Calculated properties

Crystal & System & Method & Remark & Infrared intensity per cell, sum of the two in-plane polarizations [km/mol] \\
\hline
(101) surface of α-cristobalite SiO$_{2}$ with 4.9 Q³ silanols/nm² & band of the bend of OH bonded to Si (mixed with the Si-O stretch of OH bonded to Si; motion of the slab's own bonds; 2 modes per cell) at the reacting site before the step O-HfBr3* + H → O-HfBr2* + HBr (earlier: HfBr4 binds at O-H and loses Br as HBr), cell area 1.6 nm² & DFT-PBEsol & not checked against measurements; less sure, as it couples to atoms that were held; rough, from few k-points & 630 \\